DFT results

Formula  Case  Method  Result
gaseous PtO2⁺  doublet, cation of: platinum dioxide  ωB97X-D3(BJ)  shortest Pt–O bond length (central atom to ligand) 1.726 Å; maximum centre-to-ligand Pt–O distance 1.755 Å; oxygen–platinum–oxygen angle 180 degrees
gaseous Pt(OAc)2⁺  doublet, cation of: bis(acetato)platinum  ωB97X-D3(BJ)  shortest Pt–O bond length (central atom to ligand) 1.956 Å; maximum centre-to-ligand Pt–O distance 2.014 Å; smallest angle between two Pt–O bonds at the same Pt atom 65 degrees; ∠(O–Pt–O)_max 180 degrees